First-principles data

low-density a-InGaZnO$_4$ (ρ = 5.53 g/cm³), O atom (bonded to 1 In and 3 Zn; 3.12 Å from the defect) at interstitial H (charge +1; as a hydroxyl; nearest metals Zn at 2.4 Å, Ga at 2.7 Å, Zn at 2.8 Å, Ga at 2.8 Å and Zn at 2.9 Å) | LAK on r²SCAN geometries (remark: such values missed their lab check; a learned potential made the glass) | C_Q(¹⁷O) 2.85 MHz
amorphous GaZnO_x (Ga/Zn = 1/2), O atom (bonded to 1 Ga and 2 Zn; 2.69 Å from the defect) at interstitial H (charge -1; as H on metal; nearest metals Zn at 1.6 Å, Zn at 1.6 Å, Ga at 3.0 Å, Zn at 3.5 Å and Zn at 3.6 Å) | HSE06 on r²SCAN geometries (remark: such values missed their lab check; a learned potential made the glass; usually not the lowest form at this charge; includes a lasting rearrangement of the glass) | C_Q(¹⁷O) 4.90 MHz
In-Ga-Zn oxide (amorphous, 1:4:1 metal atomic ratio), O atom (bonded to 2 Ga and 1 Zn at 1.82 to 1.94 Å), defect-free, melt-quenched sample 7 | DFT (r2SCAN) (remark: such values missed their lab check; a learned potential made the glass) | C_Q(¹⁷O) 5.64 MHz | EFG tensor asymmetry 0.37
In-Ga-Zn oxide (amorphous, 2:1:3 metal atomic ratio), O atom (bonded to 2 Ga and 1 Zn at 1.86 to 1.95 Å), defect-free, melt-quenched sample 7 | HSE06 on r²SCAN geometries (remark: such values missed their lab check; a learned potential made the glass) | C_Q(¹⁷O) 3.79 MHz
amorphous Ga$_2$O$_3$ (a-Ga$_2$O$_3$), O atom (bonded to 3 Ga; 3.42 Å from the defect) at an O vacancy with one H 2.5 Å away (charge -1; as H on metal; the missing O was bonded to 3 Ga; the metals nearest to the vacant site are Ga at 1.1 Å, Ga at 1.6 Å, Ga at 2.5 Å, Ga at 3.1 Å and Ga at 3.4 Å) | DFT (r2SCAN) (remark: such values missed their lab check; a learned potential made the glass; metals trap two of the electrons) | C_Q(¹⁷O) 5.97 MHz | EFG tensor asymmetry 0.46
amorphous InGaO_x (In/Ga = 2/1), O atom (bonded to 3 In and 1 Ga; 2.55 Å from the defect) at interstitial H (charge +1; as a hydroxyl; nearest metals In at 2.5 Å, In at 2.5 Å, In at 2.8 Å, In at 3.0 Å and In at 3.1 Å) | HSE06 on r²SCAN geometries (remark: such values missed their lab check; a learned potential made the glass) | C_Q(¹⁷O) 3.40 MHz
amorphous In-Ga-Zn oxide (In:Ga:Zn = 3:2:1), O atom (bonded to 2 In, 1 Ga and 1 Zn at 1.85 to 2.26 Å), defect-free, quenched sample 4 | DFT (r2SCAN) (remark: such values missed their lab check; a learned potential made the glass) | C_Q(¹⁷O) -2.81 MHz | EFG tensor asymmetry 0.38
amorphous In-Ga oxide (In:Ga = 1:2), O atom (bonded to 3 In at 2.05 to 2.09 Å), defect-free, quenched sample 4 | DFT (r2SCAN) (remark: such values missed their lab check; a learned potential made the glass) | C_Q(¹⁷O) 4.27 MHz | EFG tensor asymmetry 0.22
amorphous GaZnO_x (Ga/Zn = 1/1), O atom (bonded to 1 Ga and 3 Zn; 3.30 Å from the defect) at interstitial H (charge -1; as a hydroxyl; nearest metals Zn at 2.4 Å, Ga at 2.5 Å, Ga at 2.6 Å, Zn at 2.6 Å and Ga at 2.9 Å) | LAK on r²SCAN geometries (remark: such values missed their lab check; a learned potential made the glass; metals trap two of the electrons) | C_Q(¹⁷O) -1.50 MHz
amorphous Ga-Zn oxide (Ga:Zn = 2:1), O atom (bonded to 3 Ga; 2.98 Å from the defect) at interstitial H (charge -1; as H on metal; nearest metals Ga at 1.6 Å, Ga at 2.0 Å, Ga at 2.5 Å, Ga at 3.1 Å and Zn at 3.4 Å) | DFT (r2SCAN) (remark: such values missed their lab check; a learned potential made the glass; usually not the lowest form at this charge) | C_Q(¹⁷O) 5.98 MHz | EFG tensor asymmetry 0.30
amorphous InZnO_x (In/Zn = 2/1), O atom (bonded to 4 In at 2.12 to 2.34 Å), defect-free, melt-quenched sample 6 | DFT (r2SCAN) (remark: such values missed their lab check; a learned potential made the glass) | C_Q(¹⁷O) -2.15 MHz | EFG tensor asymmetry 0.68
amorphous In-Zn oxide (In:Zn = 5:1), O atom (of a hydroxyl; neighbours Zn at 2.02 Å (which has 4 O), In at 2.18 Å (6 O), In at 2.37 Å (6 O); H at 0.992 Å; 0.99 Å from the defect) at interstitial H (charge +1; as a hydroxyl; nearest metals Zn at 2.4 Å, In at 2.6 Å, In at 2.7 Å, In at 3.0 Å and In at 3.1 Å) | HSE06 on r²SCAN geometries (remark: such values missed their lab check; a learned potential made the glass) | C_Q(¹⁷O) -4.73 MHz | EFG tensor asymmetry 0.61
amorphous In-Ga-Zn oxide (In:Ga:Zn = 1:2:1), O atom (bonded to 1 In and 2 Ga; 3.83 Å from the defect) at an O vacancy holding two H (charge +2; as one H on metal and a hydroxyl; the missing O was bonded to 2 Ga and 1 Zn; nearest metals Ga at 1.6 Å, Zn at 2.7 Å, Ga at 2.8 Å, Ga at 2.8 Å and Ga at 3.1 Å) | HSE06 on r²SCAN geometries (remark: such values missed their lab check; a learned potential made the glass; the sign means little, as η is near 1) | C_Q(¹⁷O) 4.56 MHz
amorphous InGaO_x (In/Ga = 1/5), O atom (bonded to 1 In and 2 Ga at 1.80 to 2.18 Å) (the 3rd highest in coupling of 3 such), defect-free, melt-quenched sample 4 | HSE06 on r²SCAN geometries (remark: such values missed their lab check; a learned potential made the glass) | C_Q(¹⁷O) 5.06 MHz
In-Ga-Zn oxide (amorphous, 2:3:1 metal atomic ratio), O atom (bonded to 1 In and 2 Ga; to 1 In, 2 Ga and 1 Zn without the defect; 2.37 Å from the defect) at an O vacancy (charge +2; the missing O was bonded to 1 In and 2 Ga; nearest metals In at 1.9 Å, Ga at 2.5 Å, Ga at 2.6 Å, Ga at 3.0 Å and Ga at 3.3 Å) | HSE06 on r²SCAN geometries (remark: such values missed their lab check; a learned potential made the glass) | C_Q(¹⁷O) 4.51 MHz
amorphous In-Zn oxide (In:Zn = 1:5), O atom (bonded to 5 Zn; to 4 Zn without the defect; 3.93 Å from the defect) at interstitial H (charge +1; as a hydroxyl; nearest metals Zn at 2.2 Å, Zn at 2.3 Å, Zn at 2.4 Å, Zn at 2.5 Å and Zn at 2.6 Å) | LAK on r²SCAN geometries (remark: such values missed their lab check; a learned potential made the glass) | C_Q(¹⁷O) 3.08 MHz